Calculated properties

the reaction Al(EtCp)I2* → Al(EtCp)I* + I* on Al/Co-terminated CoAl(110)
functional: harmonic transition-state theory on rev-vdW-DF2
remark: this method missed its lab check on barriers; the barrier may be far too high, as the path may not begin at the reactant's lowest pose
log10 kb (s⁻¹ per site, unit coverages) at 300 °C: 6.3
log10 γ at 300 °C, γ = reaction probability per gas-surface collision: 0.0

a-Si3N4 slab terminated by NH2 (4.3 nm⁻²) and NH (4.3 nm⁻²), HfCl4 adsorbed on a full inhibitor layer of 1,2,4-triazole (bound by triazole + NH2* → C2H2N3* + NH3; 3.4 per nm²), 1.16 nm² of surface per supercell
functional: transition-state theory on ωB97M-V//r2SCAN+rVV10
remark: not checked against measurements; one patch of a glass that a learned potential made; the slab has a lower form; with estimated vibrations
Arrhenius activation energy Ea,des for desorption of the intact molecule, T = 250 °C: 1.79 eV
base-10 logarithm of the rate constant for desorption of the intact molecule in s⁻¹ at 150 °C: -3.3
base-10 logarithm of the rate constant for desorption of the intact molecule in s⁻¹ at 250 °C: 0.8
base-10 logarithm of the rate constant for desorption of the intact molecule in s⁻¹ at 350 °C: 3.5

reaction cymene* → cyclo[C(C(CH3)2)CHCHC(CH3)CHCH]* + H* on Ru(0001), cymene: p-cymene
functional: rev-vdW-DF2
C-H bond length in the transition state (breaking bond): 1.45 angstrom
magnitude of the imaginary frequency at the transition state in the rigid-slab approximation: 746 cm⁻¹
Bader charge on the adsorbate in the transition state (net): -0.40 e
ZPE correction to the forward barrier: -0.11 eV

amorphous In-Ga oxide (In:Ga = 1:2), O atom (bonded to 2 In and 2 Ga; to 2 In and 1 Ga without the defect; 3.47 Å from the defect) at interstitial H (charge -1; as a hydroxyl; nearest metals Ga at 2.3 Å, Ga at 2.6 Å, Ga at 2.7 Å, In at 2.8 Å and Ga at 3.1 Å)
functional: LAK on r2SCAN geometries
remark: such values missed their lab check; a learned potential made the glass; metals trap two of the electrons, and in HSE06 such forms are almost never as stable as charge +1; includes a lasting rearrangement of the glass
¹⁷O quadrupole coupling constant (C_Q): -2.41 MHz

cleavage of the BH(NH2)–NH2 bond in gas-phase BH(NH2)2
functional: CCSD(T)//ωB97X-D3(BJ)
remark: not checked against measurements
bond dissociation energy at 0 K: 5.47 eV

amorphous Ga-Zn oxide (Ga:Zn = 2:1), Ga atom (bonded to 4 O at 1.81 to 1.89 Å), defect-free, quenched sample 1
functional: r2SCAN with semicore states
remark: such values missed their lab check; a learned potential made the glass
⁷¹Ga quadrupolar coupling constant C_Q: 18.5 MHz

rhombohedral GaInZnO4 (space group R3m, No. 160), Cr replacing Zn
functional: r2SCAN with HSE06 band edges
remark: less sure for a partly filled d or f shell; the host's gap may be too narrow; this method missed its lab check
E(+1/+2) - E_VBM: 2.26 eV
E_CBM - E(+1/+2): 0.77 eV

an adlayer of CH on Ir(211), 1.09 nm² cell
functional: optB88-vdW//rev-vdW-DF2
remark: lies above a mixture of thinner and denser layers in rev-vdW-DF2
E_form per adsorbate (mean, 13.7 nm⁻², reference states CH4(g), H2(g)): 1.22 eV